Computed values

Q: What does BEEF-vdW give for the (11-20) face of Ag1 Cu2 Ru1 in P3m1 (8.0 Å film)?
A: The calculated bandgap is 0.00 eV.

Task: estimate the PET-OMAD-S (machine-learned potential) result for a neutral Ti monovacancy (8-fold site) in Bi1 Ti3 in C2 (32-atom cell, Ti-rich).
Answer: formation enthalpy 1.12 eV

Q: What does N12 give for the (001) face of Ga1 In6 Mg5 in Immm (6.7 Å film)?
A: The DOS near E_F (about ±0.2 eV) is 0.622 states/eV per atom.

Q: What does PBEsol give for Bi1 Cu1 O3 in Pnma (remark: without LO-TO splitting)?
A: The highest optical phonon frequency at Γ is 595 cm-1.

Q: What does PBEsol+D3(BJ) give for Al replacing Si in Ba1 O8 Si2 Te1 in C2/m (1 in 6)?
A: The net μ_spin per cell is 1 Bohr magnetons.

Q: What does HISS give for the (110) face of Al3 Ni2 Rh1 in P4/mmm (12.3 Å film) (remark: doubtful: it includes the strain energy of another functional's geometry)?
A: The surface energy σ is 1.98 J/m².

Q: What does LDA give for the (10-11) face of Bi1 O3 Y1 in R-3 (9.8 Å film)?
A: The electron affinity (EA) is 3.22 eV.

Task: estimate the r²SCAN result for Ca2 Co1 Mg1 S4 in Pmm2.
Answer: DOS near E_F (about ±0.4 eV) 0.239 states/eV per atom, spin polarization P close to the Fermi level -52.25 % and maximum spin magnetic moment on a single atom 2.061 Bohr magnetons

Q: What does r²SCAN give for Cu1 Fe2 Sc5 in Fmmm?
A: The DOS near E_F (about ±0.4 eV) is 1.070 states/eV per atom.

Q: What does PET-OMat-S (machine-learned potential) give for full-Heusler Ba₂AuSb?
A: The B_0 is 30 GPa.

Task: estimate the rVV10 result for Cl substituting for Te (next to 1 As and 2 Sb) in SbAsTe3 in Pnma (1 in 24) (remark: doubtful).
Answer: substitution energy E_sub -0.76 eV

Q: What does v2-sregTM give for the (100) surface of BaMgZnGa2 in I-4m2 (6.8 Å film)?
A: The DOS near E_F (about ±0.2 eV) is 0.505 states/eV per atom.

Q: What does r²SCAN give for a neutral As monovacancy (site 7 of 7) in Al1 As7 Ga5 In1 in R3m (42-atom cell, from the pure elements) (remark: doubtful)?
A: The formation enthalpy is 3.77 eV.

Task: estimate the HSE06 result for Hf1 La1 Rh2 in P4/mmm (remark: doubtful: it includes the strain energy of another functional's geometry).
Answer: heat of formation -0.89 eV atom⁻¹

Task: estimate the r²SCAN result for the (001) surface of Ti2NbPd8 in C2/m (12.0 Å film).
Answer: DOS near E_F (about ±0.2 eV) 0.576 states/eV per atom

Task: estimate the HSE06 result for Sn replacing Ni in Ge1 Ni2 O4 in Fd-3m (6.25% Sn) (remark: doubtful: the moment doesn't fit the electron count, so bands are partly filled on this k-mesh).
Answer: calculated largest E_g near the Fermi energy 3.032 eV, calculated HOMO-LUMO gap 0.000 eV, net μ_spin per cell 29 Bohr magnetons and maximum spin magnetic moment on a single atom 1.700 Bohr magnetons

Task: estimate the PBEsol result for Fr2VOF5 in I4mm.
Answer: heat of formation -2.82 eV atom⁻¹

Task: estimate the HISS result for the (100) face of F6 Li2 Pt1 in P4₂/mnm (4.6 Å film).
Answer: ionization potential 10.13 eV

Task: estimate the HSE06 result for Ca1 Ir1 Rh1 Sn2 in P4/nmm.
Answer: calculated bandgap 0.00 eV

Task: estimate the PBEsol result for Zn replacing Li (site 2 of 2) in antifluorite Li₆CoO₄ (1 in 24).
Answer: net μ_spin per cell 11 Bohr magnetons

Q: What does HSE06 give for Ag1 F5 Zn2 in Cmcm?
A: The calculated bandgap is 3.51 eV.

Q: What does HSE06 give for the (10-10) face of Cu1 Ga1 Mn1 in P6₃/mmc (10.6 Å film)?
A: The DOS near E_F (about ±0.2 eV) is 0.314 states/eV per atom, the spin polarization P close to the Fermi level is -26.44 % and the maximum spin magnetic moment on a single atom is 4.250 Bohr magnetons.

Q: What does r²SCAN give for Ga replacing Te in paratellurite (TeO₂) (1 in 8)?
A: The cell parameter a is 4.885 angstrom, the c-axis lattice parameter is 7.566 angstrom, the avg. dopant–NN distance (4 neighbors) is 1.853 angstrom and the relative change in volume per atom is -0.493 %.

Q: What does HSE06 give for Sr replacing Mg in Mg1 O2 V1 in C2/m (1 in 8)?
A: The calculated largest E_g near the Fermi energy is 2.520 eV, the calculated HOMO-LUMO gap is 2.520 eV, the net μ_spin per cell is 0.000 Bohr magnetons and the maximum spin magnetic moment on a single atom is 2.586 Bohr magnetons.